theta-Al2O3, (N_O + N_O) complex, charge-state-specific ground-state geometry
functional: hybrid DFT (HSE06)
remark: not checked against measurements
change in formation energy at a hydrostatic volume change of -1.5% (charge +2, Fermi level at the valence band top): 130 meV
change in formation energy at a hydrostatic volume change of +1.5% (charge +2, Fermi level at the valence band top): -133 meV
change in formation energy at -2% biaxial strain in the (001) plane (charge +2, Fermi level at the valence band top): 152 meV
change in formation energy at +2% biaxial strain in the (001) plane (charge +2, Fermi level at the valence band top): -150 meV
change in formation energy at -1% strain under uniaxial stress along [100] (charge +2, Fermi level at the valence band top): -60 meV
change in formation energy at +1% strain under uniaxial stress along [100] (charge +2, Fermi level at the valence band top): 62 meV

zinc-blende InP, Ru_In, charge-state-specific ground-state geometry
functional: hybrid DFT (HSE06)
change in formation energy at a hydrostatic volume change of -1.5% (charge +1, Fermi level at the valence band top): -106 meV
change in formation energy at a hydrostatic volume change of +1.5% (charge +1, Fermi level at the valence band top): 102 meV
change in formation energy at -2% biaxial strain in the (001) plane in the most favourable orientation (charge +1, Fermi level at the valence band top): -60 meV
change in formation energy at +2% biaxial strain in the (001) plane in the most favourable orientation (charge +1, Fermi level at the valence band top): 253 meV
change in formation energy at -1% strain under uniaxial stress along [110] in the most favourable orientation (charge +1, Fermi level at the valence band top): 19 meV
change in formation energy at +1% strain under uniaxial stress along [110] in the most favourable orientation (charge +1, Fermi level at the valence band top): 64 meV

Ge-I, Fe_Ge, charge-state-specific ground-state geometry
functional: hybrid DFT (HSE06)
change in formation energy at a hydrostatic volume change of -1.5% (charge -2, Fermi level at the valence band top): 31 meV
change in formation energy at a hydrostatic volume change of +1.5% (charge -2, Fermi level at the valence band top): -34 meV
change in formation energy at -2% biaxial strain in the (001) plane in the most favourable orientation (charge -2, Fermi level at the valence band top): -195 meV
change in formation energy at +2% biaxial strain in the (001) plane in the most favourable orientation (charge -2, Fermi level at the valence band top): -449 meV
change in formation energy at -1% strain under uniaxial stress along [110] in the most favourable orientation (charge -2, Fermi level at the valence band top): -132 meV
change in formation energy at +1% strain under uniaxial stress along [110] in the most favourable orientation (charge -2, Fermi level at the valence band top): -107 meV

rhombohedral AlLaO3, Ca_La, charge-state-specific ground-state geometry
functional: hybrid DFT (HSE06)
remark: rough, as the host's stress is far from linear; the supercell may bias an open shell's anisotropy; not checked against measurements
change in formation energy at a hydrostatic volume change of -1.5% (charge +1, Fermi level at the valence band top): -27 meV
change in formation energy at a hydrostatic volume change of +1.5% (charge +1, Fermi level at the valence band top): 21 meV
change in formation energy at +2% biaxial strain in the (001) plane (charge +1, Fermi level at the valence band top): -19 meV
change in formation energy at -1% strain under uniaxial stress along [100] in the most favourable orientation (charge +1, Fermi level at the valence band top): 81 meV

monoclinic ZrO2 in #14, (Nb_Zr + Ca_Zr) complex, charge-state-specific ground-state geometry
functional: hybrid DFT (HSE06)
remark: the pair may not be bound; the supercell may bias an open shell's anisotropy; not checked against measurements
change in formation energy at a hydrostatic volume change of -1.5% (charge -3, Fermi level at the valence band top): 202 meV
change in formation energy at a hydrostatic volume change of +1.5% (charge -3, Fermi level at the valence band top): -159 meV
change in formation energy at -2% biaxial strain in the (001) plane (charge -3, Fermi level at the valence band top): 635 meV
change in formation energy at +2% biaxial strain in the (001) plane (charge -3, Fermi level at the valence band top): -501 meV
change in formation energy at -1% strain under uniaxial stress along [100] (charge -3, Fermi level at the valence band top): 162 meV
change in formation energy at +1% strain under uniaxial stress along [100] (charge -3, Fermi level at the valence band top): -161 meV

cubic BN, (C_N + C_N) complex, charge-state-specific ground-state geometry
functional: hybrid DFT (HSE06)
remark: not checked against measurements
change in formation energy at a hydrostatic volume change of -1.5% (charge 0): 131 meV
change in formation energy at a hydrostatic volume change of +1.5% (charge 0): -131 meV
change in formation energy at -2% biaxial strain in the (001) plane in the most favourable orientation (charge 0): -119 meV
change in formation energy at +2% biaxial strain in the (001) plane in the most favourable orientation (charge 0): -449 meV
change in formation energy at -1% strain under uniaxial stress along [110] in the most favourable orientation (charge 0): -155 meV
change in formation energy at +1% strain under uniaxial stress along [110] in the most favourable orientation (charge 0): -116 meV

HfO2 in Pca21, C on O's site next to Ta on Hf's site, in its lowest form at each charge
functional: hybrid DFT (HSE06)
remark: not checked against measurements
change in formation energy at a hydrostatic volume change of -1.5% (charge -1, Fermi level at the valence band top): 65 meV
change in formation energy at a hydrostatic volume change of +1.5% (charge -1, Fermi level at the valence band top): -62 meV
change in formation energy at -2% biaxial strain in the (001) plane (charge -1, Fermi level at the valence band top): 35 meV
change in formation energy at +2% biaxial strain in the (001) plane (charge -1, Fermi level at the valence band top): -99 meV
change in formation energy at -1% strain under uniaxial stress along [100] (charge -1, Fermi level at the valence band top): -1 meV
change in formation energy at +1% strain under uniaxial stress along [100] (charge -1, Fermi level at the valence band top): -2 meV